Computed values

Compound	System	Theory	Remark	Result
free pair of neutral silicon and technetium atoms	lowest state found, referenced to the free atoms	scalar-relativistic LDA	not checked against measurements	interaction energy (0.5 Å apart) 1133.5 eV; interaction energy (0.6 Å apart) 642.3 eV; interaction energy (0.7 Å apart) 392.0 eV; interaction energy (0.8 Å apart) 247.3 eV; interaction energy (0.9 Å apart) 156.0 eV; interaction energy (1 Å apart) 96.75 eV
free pair of neutral iron and osmium atoms	lowest state found, referenced to the free atoms	scalar-relativistic MP2	not checked against measurements; lacks spin-orbit coupling, which matters here; less sure, as one determinant describes the pair poorly; far from CCSD(T), as second order isn't enough	interaction energy (1.4 Å apart) 10.43 eV; interaction energy (1.5 Å apart) 3.570 eV; interaction energy (1.6 Å apart) 0.204 eV
an isolated pair of neutral Li and Cd atoms	lowest electronic state found, relative to the separate atoms	scalar-relativistic ωB97M-V	not checked against measurements	interaction energy (0.1 Å apart) 9665.1 eV; interaction energy (0.125 Å apart) 6659.3 eV; interaction energy (0.15 Å apart) 4837.8 eV; interaction energy (0.2 Å apart) 2867.1 eV; interaction energy (0.25 Å apart) 1854.9 eV; interaction energy (0.3 Å apart) 1239.9 eV
Kr + Kr system (two neutral atoms in free space)	lowest state found, referenced to the free atoms	scalar-relativistic r²SCAN	this method missed its lab check on noble gases' repulsion below 80 eV	interaction energy (0.3 Å apart) 8300.1 eV; interaction energy (0.35 Å apart) 5620.2 eV; interaction energy (0.4 Å apart) 3899.1 eV; interaction energy (0.45 Å apart) 2796.2 eV; interaction energy (0.5 Å apart) 2081.1 eV; interaction energy (0.6 Å apart) 1147.7 eV
an isolated pair of neutral Te and Au atoms	lowest electronic state found, relative to the separate atoms	scalar-relativistic LDA	not checked against measurements	interaction energy (0.9 Å apart) 528.8 eV; interaction energy (1 Å apart) 334.6 eV; interaction energy (1.1 Å apart) 212.8 eV; interaction energy (1.2 Å apart) 135.8 eV; interaction energy (1.3 Å apart) 86.05 eV; interaction energy (1.4 Å apart) 53.91 eV
free pair of neutral strontium and silver atoms	lowest state found, referenced to the free atoms	scalar-relativistic r²SCAN	not checked against measurements	interaction energy (0.3 Å apart) 10626.2 eV; interaction energy (0.35 Å apart) 7240.4 eV; interaction energy (0.4 Å apart) 5118.0 eV; interaction energy (0.45 Å apart) 3599.1 eV; interaction energy (0.5 Å apart) 2605.5 eV; interaction energy (0.6 Å apart) 1480.3 eV
an isolated pair of neutral Li and Rh atoms	lowest electronic state found, relative to the separate atoms	scalar-relativistic r²SCAN	not checked against measurements	interaction energy (0.1 Å apart) 9136.7 eV; interaction energy (0.125 Å apart) 6292.1 eV; interaction energy (0.15 Å apart) 4553.9 eV; interaction energy (0.2 Å apart) 2672.2 eV; interaction energy (0.25 Å apart) 1733.6 eV; interaction energy (0.3 Å apart) 1173.3 eV
free pair of neutral hydrogen and rhodium atoms	lowest state found, referenced to the free atoms	scalar-relativistic Hartree-Fock	not checked against measurements	interaction energy (0.6 Å apart) 58.26 eV; interaction energy (0.7 Å apart) 32.40 eV; interaction energy (0.8 Å apart) 18.23 eV; interaction energy (0.9 Å apart) 10.13 eV; interaction energy (1 Å apart) 5.325 eV; interaction energy (1.1 Å apart) 2.426 eV
free pair of neutral titanium and tantalum atoms	lowest state found, referenced to the free atoms	scalar-relativistic ωB97M-V	not checked against measurements; lacks spin-orbit coupling, which matters here	interaction energy (1 Å apart) 128.7 eV; interaction energy (1.1 Å apart) 78.57 eV; interaction energy (1.2 Å apart) 47.30 eV; interaction energy (1.3 Å apart) 27.79 eV; interaction energy (1.4 Å apart) 15.67 eV; interaction energy (1.5 Å apart) 8.251 eV
free pair of neutral chlorine and iron atoms	lowest state found, referenced to the free atoms	scalar-relativistic PBE0	not checked against measurements	interaction energy (1.1 Å apart) 38.61 eV; interaction energy (1.2 Å apart) 23.84 eV; interaction energy (1.3 Å apart) 14.11 eV; interaction energy (1.4 Å apart) 7.575 eV; interaction energy (1.5 Å apart) 3.221 eV; interaction energy (1.6 Å apart) 0.373 eV
free pair of neutral rhodium and xenon atoms	lowest state found, referenced to the free atoms	scalar-relativistic ωB97M-V	not checked against measurements	interaction energy (0.8 Å apart) 676.8 eV; interaction energy (0.9 Å apart) 430.9 eV; interaction energy (1 Å apart) 277.5 eV; interaction energy (1.1 Å apart) 177.8 eV; interaction energy (1.2 Å apart) 114.4 eV; interaction energy (1.3 Å apart) 74.41 eV
free pair of neutral aluminum and zinc atoms	lowest state found, referenced to the free atoms	scalar-relativistic r²SCAN	not checked against measurements	interaction energy (0.2 Å apart) 7449.4 eV; interaction energy (0.25 Å apart) 4715.7 eV; interaction energy (0.3 Å apart) 3081.5 eV; interaction energy (0.35 Å apart) 2088.3 eV; interaction energy (0.4 Å apart) 1456.4 eV; interaction energy (0.45 Å apart) 1043.9 eV